{"compound": "uncovered (111) face of aluminum", "system": "S atom (in F3S, which has no bond to the surface; bonded to 3 F) of reacted SF6 (split into F3S (with no bond to the surface) and 3 × F (on Al)), adsorbed at an areal density of 0.91/nm²", "method": "r²SCAN+rVV10", "remark": "other products may be lower", "shortest S–F bond [angstrom]": 1.57, "longest S–F bond length [angstrom]": 1.68, "Δz above the uppermost heavy atom of the adsorbate-free surface [angstrom]": 2.9}